First-principles data

Compound  Space group  Method  Remark  Result
Ti$_7$W$_6$O$_{30}$ (titanium tungsten oxide)  P3, #143  r²SCAN  the magnetic order is undecided  max. atomic moment 0.40 μ_B; saturation magnetic polarisation J$_s$ 0.04 T; absolute spin polarisation at the Fermi level 31 %; energy of the lowest non-ferromagnetic order relative to the ferromagnetic state 0.0 meV per magnetic atom
TiTaO4  I41md  r2SCAN+U  -  max. atomic moment 0.68 μ_B; saturation magnetic polarisation J$_s$ 0.00 T; energy of the lowest non-ferromagnetic order relative to the ferromagnetic state -2 meV per magnetic atom
intermetallic Sc$_2$Mn$_3$Al  C2, #5  r²SCAN  -  max. atomic moment 3.62 μ_B; saturation magnetic polarisation J$_s$ 0.00 T; absolute spin polarisation at the Fermi level 0.00 %; energy of the lowest non-ferromagnetic order relative to the ferromagnetic state -103 meV per magnetic atom
CaTi2Bi2O  P4/mmm  r²SCAN  -  max. atomic moment 0.51 μ_B; saturation magnetic polarisation J$_s$ 0.00 T; absolute spin polarisation at the Fermi level 0.00 %; energy of the lowest non-ferromagnetic order relative to the ferromagnetic state -20 meV per magnetic atom